Computed values

1. Al₂SeS(100) slab (Pmn2₁, no. 31), 3.7 Å thin film: PBE ionization energy 5.62 eV
2. Hg2SSe (P3m1), (11-20) surface, 6.4 Å film: PBE (remark: doubtful: it includes the strain energy of another functional's geometry) surface energy 0.18 J/m²
3. germanium monosulfide, 2D slab: PBEsol calculated band gap 1.19 eV
4. SrCuP (P63/mmc), Se substituting for P, 1 in 8: r²SCAN lattice constant a 4.103 Å, lattice constant c 8.640 Å, mean distance from the doped site to its 3 nearest neighbours 2.565 Å, change in volume per atom 1.322 %
5. TiWGe2Si2 (C2), (100) surface, 4.2 Å film: PBEsol density of states within about 0.2 eV of the Fermi level 0.604 states/eV per atom
6. brookite (titanium dioxide), (010) slab, 9.2 Å thin film: WC ionization energy 7.94 eV; vs expt.: TiO2 (phase not stated): ionisation energy = 7.3 eV
7. BaSrTi2O6 (I4mm): PET-OMat-S (machine-learned potential) volume 12.9 Å³ per atom
8. CoNiSi₄(001) slab (C2/m, no. 12), 19.3 Å thin film: LDA (remark: doubtful: it includes the strain energy of another functional's geometry) surface energy 2.18 J/m²
9. L12 PtNi₃(111) slab (Pm3̄m, no. 221), 4.2 Å thin film: EAM (force field) surface energy 2.27 J/m²
10. IrPdGe (P4/nmm, no. 129), Al incorporated on the Ge sublattice, substituted fraction x = 1/8: r²SCAN lattice constant a 3.903 Å, lattice constant c 6.214 Å, mean distance from the doped site to its 5 nearest neighbours 2.489 Å, change in volume per atom -0.039 %
11. ScInGa2O6 (R3): LDA electron effective mass 0.30 electron masses
12. BaCuP(112̄0) slab (P6₃/mmc, no. 194), 4.1 Å thin film: LDA ionization energy 3.01 eV